[r2SCAN meta-GGA] La in place of Hf at the (101) twin boundary in m-HfO2, substituting on the most open Hf site, charge -1, one solute atom per 0.82 nm² (remark: not checked against measurements; no finite-size charge correction): segregation energy relative to a substitutional site in bulk HfO2 (negative = favorable segregation) = -0.83 eV